| Compound | Symmetry | Case | Theory | Remark | Result | observed |
|---|---|---|---|---|---|---|
| Rh5Ru4 | #139 | neutral Rh vacancy (next to 6 Rh and 6 Ru), supercell of 27 atoms | DFT-HSE06 | - | density of states within about 0.4 eV of the Fermi level 0.779 states/eV per atom | - |
| Ti2Si2MoC5 | R3m | Sb substituting for Si (site 2 of 2), 1 in 8 | DFT-r2SCAN | - | lattice constant a 3.194 Å; lattice constant c 41.31 Å; mean distance from the doped site to its 4 nearest neighbours 2.095 Å; change in volume per atom 1.933 % | - |
| SrAuGa2Sn | Imm2 | (100) surface, 8.7 Å film | DFT-r2SCAN | - | mean distance to the nearest neighbour 2.781 Å; distance between the film's outermost nuclei 7.001 Å; shortest distance between two atoms 2.574 Å | - |
| Pt4Rh3Cr2 | #12 | (100) slab, 8.1-Å-thick slab | TM | not the ground state; doubtful | work function 4.49 eV | - |
| Sr3BaO3 | #160 | - | DFT-r2SCAN | - | hole mass (harmonic mean over directions) 1.264 m_e; shear modulus (Hill average) 11.65 GPa; Young's modulus (Hill average) 31.96 GPa; energy of mixing from Ba4O3 and Sr4O3 in the P-43m structure 7.802 meV/atom; Poisson's ratio (Hill average) 0.371; longitudinal speed of sound in a polycrystal 3.862 km/s | - |
| SnNbS2Se2 | #164 | Bi on the Sn site, sublattice concentration 1/4 | r²SCAN+D3(BJ) | - | density of states within about 0.4 eV of the Fermi level 0.372 states/eV per atom | - |
| Co2Fe7 | #164 | (10-10) slab, 13.7-Å-thick slab | DFT-PBEsol | doubtful | density of states within about 0.2 eV of the Fermi level 0.759 states/eV per atom; spin polarisation near the Fermi level -1.94 % | - |
| NiBa4 | #43 | neutral Ni vacancy, in the nickel-rich limit, using a cell of 30 atoms | DFT-r2SCAN | - | defect formation energy -0.12 eV | - |
| NiPt4Fe5 | #47 | - | PET-OMat-S (machine-learned potential) | - | bulk modulus 157 GPa | - |
| CaB2SiO6 | #148 | S on the O site, 16.7% S-doped | DFT-r2SCAN | - | lattice constant c 16.63 Å; mean distance from the doped site to its nearest neighbour 1.806 Å; change in volume per atom 15.28 % | - |
| ordered Mg0.5Hg0.25Zn0.25S | #121 | (100) slab, 11.3-Å-thick slab | DFT-HSE06 | - | mean distance to the nearest neighbour 2.427 Å; distance between the film's outermost nuclei 12.17 Å; shortest distance between two atoms 2.120 Å | - |
| Zr4HfC4N | #139 | (110) slab, 9.3-Å-thick slab | DFT-r2SCAN | - | mean distance to the nearest neighbour 2.254 Å; distance between the film's outermost nuclei 7.063 Å; shortest distance between two atoms 2.127 Å | - |
| CoCr2Se4 | C2/m | - | PBEsol+DMFT | - | largest lasting moment of a d shell in the paramagnet 3.092 μB; largest instantaneous moment of a d shell 3.357 μB | - |
| KCNS | #57 | (010) slab, 16.4-Å-thick slab | DFT-PBEsol | - | electron affinity 1.93 eV | - |
| NiTiGe half-Heusler | - | - | OFR2 | - | hole mass (harmonic mean over directions) 0.835 m_e | - |
| Cu2Pd6Ge | #189 | neutral O at an interstitial site, relative to the pure elements, supercell of 27 atoms | r²SCAN+D3(BJ) | doubtful: it includes the strain energy of another functional's geometry | defect formation energy -0.11 eV | - |
| CoO2 | R-3m | sheet, 2 layers | HSE06+D3(BJ) | doubtful | computed band gap 2.55 eV | - |
| InVSe2 | P-6m2 | Zn substituting for In, 1 in 9 | DFT-r2SCAN | - | density of states within about 0.4 eV of the Fermi level 0.544 states/eV per atom | - |
| Al2GaP3 | #156 | Ge on the Ga site (site 2 of 2), sublattice concentration 1/8 | DFT-PBEsol | - | substitution energy 1.40 eV | - |
| PdCrV2 | #40 | - | SOGGA | doubtful | density of states within about 0.4 eV of the Fermi level 1.267 states/eV per atom; spin polarisation near the Fermi level -5.74 %; largest spin moment on one atom 1.200 μB; energy of mixing from Cr3Pd and V3Pd in the Pm-3n structure -7.088 meV/atom | - |
| Co6Ta3AsP5 | #157 | mid pair | DFT-PBEsol | - | density of states within about 0.4 eV of the Fermi level 0.597 states/eV per atom; interaction energy of the pair (negative for attraction) -0.031 eV | - |
| ZnS | #8 | Ge on the S site (site 4 of 5), sublattice concentration 1/20 | r²SCAN+D3(BJ)-ATM | doubtful | computed widest gap near the Fermi level 1.226 eV | undoped ZnS (phase not stated): band gap = 3.67 eV (direct) |
| Al2AuBaGe | #107 | (100) slab, 11.1-Å-thick slab | DFT-r2SCAN | - | mean distance to the nearest neighbour 2.749 Å; distance between the film's outermost nuclei 9.208 Å; shortest distance between two atoms 2.530 Å | - |
| Sn2CdBeAs4 | #82 | Bi on the Sn site (site 2 of 2), sublattice concentration 1/8 | DFT (LDA) | doubtful: it includes the strain energy of another functional's geometry | substitution energy 1.21 eV | - |